Simulation summary

With DFT-PBE, we obtain for tetragonal perovskite TiBaO3 (under biaxial strain of -1.2% in the (001) plane) a lattice constant a of 3.948 Å, a lattice constant c of 4.336 Å, a density of 5.728 g/cm³, a mean distance to the nearest neighbour of 2.080 Å, a shortest distance from O to its first shell of neighbours of 1.807 Å and a longest distance from O to its first shell of neighbours of 1.989 Å. As measured, unstrained TiBaO3 (perovskite, P4mm) has a = 3.992 Å and a density of 6.02 g/cm³.
Calculations on zircon-type ScPO4 [I41/amd] with DFT-PBEsol yield a lattice constant a of 6.585 Å, a lattice constant c of 5.787 Å, a density of 3.704 g/cm³, a mean distance to the nearest neighbour of 1.646 Å, a shortest distance from P to its first shell of neighbours of 1.545 Å and a longest distance from P to its first shell of neighbours of 1.545 Å. As measured, ScPO4 (I41/amd) has a = 6.578, c = 5.79 Å (tetragonal) and a density of 3.7 g/cm³ (tetragonal).
Calculations on Ga3InSb4 [Pmm2, orthorhombic] with DFT-PBE yield a lattice constant a of 4.462 Å, a lattice constant b of 8.946 Å, a lattice constant c of 6.298 Å, a density of 5.358 g/cm³, a mean distance to the nearest neighbour of 2.710 Å and a shortest distance from Ga to its first shell of neighbours of 2.681 Å.
With DFT-PBEsol, we obtain for coloradoite (HgTe) a lattice constant a of 6.513 Å, a density of 7.889 g/cm³ and a mean distance to the nearest neighbour of 2.820 Å. In the lab, it shows a = 6.43 Å (zincblende, 298 K) and a density of 8.07 g/cm³ (coloradoite, natural mineral, specific gravity).